Calculated properties

| crystal | symmetry | functional | shear modulus [GPa] | elastic modulus (E) [GPa] |
|---|---|---|---|---|
| Au$_{2}$Ca | Imma, no. 74 | DFT (r2SCAN) | 16 | 45 |